First-principles data

We ran HSE06 on CuGeTeO<sub>6</sub> (C2) and found that its calculated band gap is 3.63 eV. We ran HSE06 on CaLa<sub>2</sub>O<sub>2</sub>F<sub>4</sub> (I4/mmm) and found that its calculated band gap is 6.28 eV. We ran r2SCAN on Co<sub>5</sub>Rh<sub>6</sub>Ge (0001) (P-3m1) and found that its work function is 4.91 eV. We ran r2SCAN on CaCdBe(SO<sub>4</sub>)F<sub>4</sub> (Amm2) and found that its magnetic moment is 0.00 μB per atom. We ran r2SCAN on Gd4NiHf2O12 (P-1) and found that its formation energy is -3.28 eV per atom. We ran r²SCAN+rVV10 on CsSmS<sub>2</sub> (P6<sub>3</sub>/mmc) and found that its bulk modulus is 46 GPa. When Bi<sub>2</sub>MoO<sub>5</sub>Cl<sub>2</sub> (001) (C2/m) is calculated with band alignment in G0W0 (on r²SCAN's bands), the ionisation energy by G0W0 is 9.44 eV and the electron affinity by G0W0 is 5.54 eV. When La<sub>3</sub>ThRu<sub>6</sub>Os<sub>2</sub> (R-3m) is calculated with r2SCAN, the magnetic moment is 0.00 μB per atom. When La<sub>2</sub>Mg<sub>16</sub>Al (R3m) is calculated with r2SCAN, the bulk modulus is 41 GPa. We ran the study of adsorption in HSE06 (starting from r²SCAN+rVV10's structures) on wurtzite-derived Zn<sub>2</sub>SbN<sub>3</sub> (100) (slab: large) and found that its adsorption energy of O by HSE06 is 2.72 eV, its adsorption energy of S by HSE06 is 0.39 eV and its adsorption energy of O less that of S by HSE06 is 2.33 eV. We ran RPBE on Co<sub>7</sub>NiSi<sub>16</sub> (111) (Fm-3m) (slab: large) and found that its adsorption energy of F by RPBE is -0.91 eV. We ran band alignment in G0W0 (on r²SCAN's bands) on MgCO<sub>3</sub> (001) (Pnma) and found that its ionisation energy by G0W0 is 9.98 eV and its electron affinity by G0W0 is 1.37 eV. We ran r2SCAN on CdHfO<sub>3</sub> (R-3) and found that its formation energy is -2.76 eV per atom. We ran r2SCAN on La<sub>4</sub>RuGaTe<sub>2</sub> (R-3m) and found that its density is 6.44 g/cm³, its energy above competing phases is 161 meV/atom, its cohesive energy is 4.73 eV/atom and its states at Fermi level is 0.32 per eV per atom. When Zr<sub>3</sub>WRe<sub>5</sub> (100) (Cmcm) is calculated with r2SCAN, the work function is 4.39 eV. We ran r2SCAN on Sr<sub>12</sub>O<sub>11</sub> (P2/m) and found that its density is 4.86 g/cm³, its cohesive energy is 5.07 eV/atom and its states at Fermi level is 0.10 per eV per atom. We ran r2SCAN on Ti<sub>2</sub>TaB<sub>6</sub> (P6/mmm) and found that its magnetic moment is 0.00 μB per atom. When Pt2Sb3Te (P21) (temperature: 1200) is calculated with PET-MAD, the difference between the largest and the smallest expansion along the cell's axes, from 300 K to 1200 K, in dynamics under a universal potential is 0.5 10⁻⁶/K. We ran r2SCAN on AlTaN<sub>2</sub> (10-12) (P6<sub>3</sub>/mmc) and found that its work function is 4.37 eV. When N replacing O (N<sub>O</sub>) in La<sub>4</sub>Si<sub>2</sub>O<sub>7</sub>Se<sub>3</sub> (I4<sub>1</sub>/amd) is calculated with r²SCAN, against HSE06's band edges, the dopant acceptor level above the valence-band top is 0.59 eV and the defect's deepest level, from the nearer band edge is 0.59 eV. We ran r2SCAN on the (111) surface of Nb3Sb (Pm-3n) and found that its surface energy is 2.16 J/m². We ran r2SCAN on Rh<sub>2</sub>In<sub>3</sub>Sb (I-4m2) and found that its magnetic moment is 0.00 μB per atom. When AgCuGaBS4 (I-4) is calculated with DD-RSH-CAM with spin-orbit coupling, the calculated excess of the least direct gap over the band gap by DD-RSH-CAM is 0.12 eV. We ran r2SCAN on Zn<sub>3</sub>AlAsSe<sub>3</sub> (C222<sub>1</sub>) and found that its volume is 22.8 Å³ per atom.